Measurements on Si (Ia-3) find a bulk modulus of 117 GPa (Si-III (bc8), pressure derivative fixed at 5, compression).
Q: What does GGA-PBE give for cubic silicon (Ia-3)?
A: The bulk modulus is 84 GPa.

Q: What does PET-OMat-S (machine-learned potential) give for Hf4NbN5 (I4/mmm)?
A: The bulk modulus is 261 GPa.

Measurements on SnO (P4/nmm) find a bulk modulus of 35 GPa.
Task: estimate the r2SCAN+rVV10 result for romarchite (stannous oxide).
Answer: bulk modulus 46 GPa

Q: What does GGA-PBEsol give for orthorhombic Br3Cs2I3Pb2 (Pmmm)?
A: The bulk modulus is 19 GPa.

Task: estimate the GFN1-xTB (tight binding) result for rhombohedral Al2Ga2InP5 (R3m).
Answer: bulk modulus 70 GPa

Q: What does PET-MAD-S 1.6 (machine-learned potential) give for rhombohedral Al3Pd4Sn (R3)?
A: The bulk modulus is 139 GPa.

Q: What does SevenNet-0+D3(BJ) (machine-learned potential) give for monoclinic AlN6Sc5 (C2/m)?
A: The bulk modulus is 221 GPa.

Q: What does PBE+D3(BJ) give for rhombohedral ClINi (R3m)?
A: The bulk modulus is 27 GPa.

Q: What does PET-OMat-S (machine-learned potential) give for tetragonal Ga2InSb3 (I-4m2)?
A: The bulk modulus is 40 GPa.

Q: What does PET-OMat-S (machine-learned potential) give for rhombohedral Al2AsP (R3m)?
A: The bulk modulus is 74 GPa.

Q: What does SevenNet-l3i5 (machine-learned potential) give for tetragonal CdCu2Se4Zr (I-42m)?
A: The bulk modulus is 54 GPa.

Q: What does MACE-MPA-0 (machine-learned potential) give for monoclinic CdMgMn2O4 (Pm)?
A: The bulk modulus is 94 GPa.

Q: What does SevenNet-l3i5 (machine-learned potential) give for monoclinic CHfNZr (P2/m) (P2/m order with 25% unlike pairs)?
A: The bulk modulus is 233 GPa.

As measured, NiCl2 (R-3m) has a bulk modulus of 25.3 GPa.
Task: estimate the rev-vdW-DF2 result for trigonal nickel dichloride (P-3m1).
Answer: bulk modulus 32 GPa

Q: What does DFT-LDA give for rhombohedral GaInSeTe (R3m)?
A: The bulk modulus is 29 GPa.

Task: estimate the r2SCAN+rVV10 result for PbAl2HfO6 (P4/mmm).
Answer: bulk modulus 220 GPa